DFT results

Formula & Space group & System & Theory & Remark & Result \\
\hline
rhombohedral MgPb3S3Se & R3m, no. 160 & V(Se)^{0} center, 32-atom simulation cell & HSE06 & - & theoretical maximum gap around the Fermi energy 0.698 eV; theoretical HOMO-LUMO energy gap ΔE_HL 0.698 eV \\
hexagonal Ca3PtGa3Sn2 (10-10) & P-62m, no. 189 & d_slab = 12.5 Å & PBEsol & - & E_surf 0.8 J/m2 \\
orthorhombic Pd2Sn & Pnma, no. 62 & Ti(Sn) center, 1/8 substitution & r2SCAN & - & a 5.645 Å; b-axis lattice constant 4.318 Å; cell parameter along the c axis 8.157 Å; average distance from the impurity site to the 10 nearest atoms 2.725 Å; ΔV/V (per-atom volumes) -1.400 % \\
Hf3Nb2C3N2 & - & slab model of the (110) surface, with a thickness of about 9 Å, orientation given in the ordered crystal's own axes & HSE06 & - & mean density of states in a window of roughly ±0.2 eV centred on E_F 0.206 states/eV per atom \\
Ni2Sn3 & - & slab model of the (0001) surface, ~12 Å thick, outermost Sn replaced by In & r2SCAN & doubtful & mean density of states in a window of roughly ±0.2 eV centred on E_F 0.425 states/eV per atom \\
tetragonal SrTiO3 & - & Re(Sr) center, 1/8 substitution & PBEsol & - & a 5.468 Å; cell parameter along the c axis 7.775 Å; average distance from the impurity site to the 12 nearest atoms 2.655 Å; ΔV/V (per-atom volumes) -1.116 % \\
monoclinic ordered Mg0.25Cd0.5Hg0.25S & Pm, no. 6 & Ag(Mg) center, 1/4 substitution & r2SCAN & - & a 6.746 Å; b-axis lattice constant 4.156 Å; cell parameter along the c axis 7.096 Å; average distance from the impurity site to the 4 nearest atoms 2.520 Å; ΔV/V (per-atom volumes) 0.111 % \\
orthorhombic Ti4Al (100) & Imma, no. 74 & d_slab = 8.8 Å & HSE06 & - & mean density of states in a window of roughly ±0.2 eV centred on E_F 0.929 states/eV per atom \\
tetragonal Co4NiAl5 (110) & P4/mmm, no. 123 & d_slab = 8.0 Å & HSEsol & doubtful: it includes the strain energy of another functional's geometry & E_surf 2.5 J/m2 \\
tetragonal ScRh2PtB & P4/mmm, no. 123 & Rh(Pt)^{0} center, 30-atom simulation cell & PBEsol & - & mean density of states in a window of roughly ±0.4 eV centred on E_F 0.351 states/eV per atom \\
orthorhombic MgAlGaGeN4 & Ima2, no. 46 & - & HSE06 & - & strong-absorption onset (α = 10 μm⁻¹) 4.727 eV; R(589 nm) 14.54 %; 589 nm refractive index 2.232; optical extinction coefficient at a wavelength of 589 nm 0.014; 193 nm refractive index 2.633; optical extinction coefficient at a wavelength of 193 nm 0.450 \\
monoclinic Pt4Ag (001) & C2/m, no. 12 & d_slab = 12.0 Å & vdW-DF-cx & doubtful: it includes the strain energy of another functional's geometry & E_surf 2.6 J/m2 \\
tetragonal CaAu2GaGe (100) & P4/nmm, no. 129 & d_slab = 8.6 Å & WC & doubtful & mean density of states in a window of roughly ±0.2 eV centred on E_F 0.485 states/eV per atom \\
NbTe2 & P-6m2 & sheet, 1 layer & r2SCAN+D3(BJ) & - & mean NN distance 2.804 Å; vertical height h between the lowest and highest atoms 3.646 Å; a 3.691 Å \\
cubic V6IrAl & Pm-3, no. 200 & neutral vanadium antisite on the iridium site, 32-atom simulation cell & r2SCAN & - & average outward movement of the atoms coordinating the defect site -0.009 Å; displacement d_max of the most displaced host atom 0.017 Å \\
YVGe & P4/nmm & Zr substituting for Y, 1 in 8 & r2SCAN & - & mean density of states in a window of roughly ±0.4 eV centred on E_F 0.552 states/eV per atom; spin polarisation near the Fermi level 2.66 %; total spin moment m_s of the cell 5.169 Bohr magnetons; maximum atom-resolved spin moment 0.391 Bohr magnetons \\